Simulation summary

Calculations on the initial uptake of Hf(NO3)4 after the inhibitor aniline (100 Pa; a full layer wherever it stays) on clean W(110) surface versus an a-SiO2 surface with 4.1 OH groups per nm² (partial pressure of the precursor: 10 Pa) with transition-state theory on rev-vdW-DF2//r²SCAN+rVV10 (no better than guessing on published processes) (remark: this method missed its lab check on sticking probabilities; first steps on ideal surfaces, not a film's selectivity; one patch of a glass that a learned potential made; the slab has a lower form; this approach missed its lab check on selectivity; uptake on W(110) is rough) yield a log10 of the W(110)/SiO2 uptake rate ratio at 150 °C of 4.7, a log10 of the W(110)/SiO2 uptake rate ratio at 250 °C of 5.0 and a log10 of the W(110)/SiO2 uptake rate ratio at 350 °C of 5.2.